First-principles data

At the ωB97M-V//ωB97X-D3(BJ) level, gaseous Hf(NCO) (name: (isocyanato)hafnium) (remark: not checked against measurements; spin-contaminated) shows a vertical ionization energy of 6.95 eV and an adiabatic ionization energy of 6.70 eV. At the B2GP-PLYP-D3(BJ)//ωB97X-D3(BJ) level, gaseous FeCl(CO) (name: carbonylchloroiron) (remark: not checked against measurements; spin-contaminated; an electronic state is unsure) shows a vertical ionization energy of 8.58 eV.